compound, space group, case, functional, remark, log10 of the diffusivity in m²/s (100 °C), log10 of the diffusivity in m²/s (400 °C), log10 of the diffusivity in m²/s (800 °C), activation energy of diffusion (Arrhenius slope at 400 °C) [eV], log10 of the diffusion prefactor D0 in m²/s (400 °C)
copper dialuminide (CuAl2), I4/mcm, "F interstitial migration, along [001], the fastest diffusion direction", PBEsol + harmonic transition-state theory on rescaled r2SCAN geometries and vibrations, not checked against measurements, -9.8, -8.2, -7.4, 0.27, -6.1